DFT results

Within r2SCAN, Rh4Sb3Te5 in No. 146 is found to have a (ρλ)_max (worst transport axis) of 43.7 ×10⁻¹⁶ Ω m².
AuPt3Fe2 in No. 123 was studied in r2SCAN, where its (ρλ)_max (worst transport axis) equals 13.9 ×10⁻¹⁶ Ω m² and its current spin polarization equals 37 %.
Within r2SCAN, Co8Rh2Pt in C2/m is found to have a (ρλ)_max (worst transport axis) of 10.2 ×10⁻¹⁶ Ω m² and a current spin polarization of 34 %.
InPd2Mg2 in No. 71 was studied in r2SCAN, where its (ρλ)_max (worst transport axis) equals 18.7 ×10⁻¹⁶ Ω m².
In2Au3Li3 in No. 160 was studied in r2SCAN, where its (ρλ)_max (worst transport axis) equals 15.9 ×10⁻¹⁶ Ω m².
Within r2SCAN, RuMgAs in No. 189 is found to have a (ρλ)_max (worst transport axis) of 58.4 ×10⁻¹⁶ Ω m².
Within r2SCAN, Sr2Ag in C2/m is found to have a (ρλ)_max (worst transport axis) of 28.3 ×10⁻¹⁶ Ω m².
Within r2SCAN+rVV10, NbTi3Se8 in No. 166 is found to have a (ρλ)_max (worst transport axis) of 137 ×10⁻¹⁶ Ω m².
Ag3PtMg6 in No. 11 was studied in r2SCAN, where its (ρλ)_max (worst transport axis) equals 15.6 ×10⁻¹⁶ Ω m².
Within r2SCAN, Al9Mn3Sr in No. 12 is found to have a (ρλ)_max (worst transport axis) of 29.3 ×10⁻¹⁶ Ω m².
Mg6ScLa2 in No. 191 was studied in r2SCAN, where its (ρλ)_max (worst transport axis) equals 24.8 ×10⁻¹⁶ Ω m².
Within r2SCAN, Al4Au3La2Si2 in No. 65 is found to have a (ρλ)_max (worst transport axis) of 35.6 ×10⁻¹⁶ Ω m².
Within r2SCAN, Au2Yb in No. 139 is found to have a (ρλ)_max (worst transport axis) of 15.7 ×10⁻¹⁶ Ω m².
Ti12BaS16 in No. 8 was studied in r2SCAN, where its (ρλ)_max (worst transport axis) equals 41.2 ×10⁻¹⁶ Ω m².
Within r2SCAN, Cr5Os in P4/mmm is found to have a (ρλ)_max (worst transport axis) of 27.5 ×10⁻¹⁶ Ω m² and a current spin polarization of 10 %.
Ti4Mo2Al3C3 in C2/c was studied in r2SCAN, where its (ρλ)_max (worst transport axis) equals 52.5 ×10⁻¹⁶ Ω m².